SnClBr (space group Pnma), Br_Cl^0, periodic cell with 24 atoms by HSE → theoretical maximum bandgap in the neighbourhood of the Fermi energy 3.312 eV, theoretical E_LUMO − E_HOMO 3.312 eV
K5AuI4 (space group I4/mmm), Li_i^0, 30-atom cell, μi = μi(pure element) by optB88-vdW (remark: doubtful: it includes the strain energy of another functional's geometry) → ΔEf 0.85 eV
Hf3ZrIr4Sn4 (space group Pm) by SevenNet-l3i5 (machine-learned potential) (remark: doubtful: it relaxed to a cell whose proportions differ from the given one's by over 8%) → volume 19.6 Å³/atom
VNbO4(100) slab (space group P-421m), film 4.7 angstroms in thickness by GGA-PBEsol → work function 5.06 eV
BaCrO4(110) slab (space group I41/amd), film 11.1 angstroms in thickness by r²SCAN → ionization potential (IP) 7.06 eV
IrCo2Cu2Al5 (space group C2/m) by SevenNet-0 (machine-learned potential) → volume 13.7 Å³/atom
LiGaO2(110) slab (space group I-42d), film 9.5 angstroms in thickness by HSE → mean distance to the closest neighbouring atom 1.830 Å, height difference between the highest and lowest nuclei in the film 8.011 Å, shortest interatomic distance 1.722 Å
NaGeP(11-20) slab (space group P63mc), film 5.4 angstroms in thickness by HSE → theoretical E_gap 1.50 eV
Ge2SeTe (space group R3m), neutral Te vacancy, 28-atom cell, from the pure elements by HSE (remark: doubtful: it includes the strain energy of another functional's geometry) → ΔEf 2.56 eV
Ca2In2Bi3, (001)-oriented slab, approximately 10 Å in thickness, {0001}-oriented with respect to the parent hexagonal axes by LDA → electronic DOS in a window of about ±0.2 eV centered on the Fermi energy 0.481 states/eV per atom
HfPd2Cu (space group I4/mmm) by GGA-PBEsol → volume 15.0 Å³/atom
Nb3Sb2Te5 (space group I-43m), P substituting for Te (4-fold site), 1 in 20 by GGA-PBEsol → energy of substitution 1.19 eV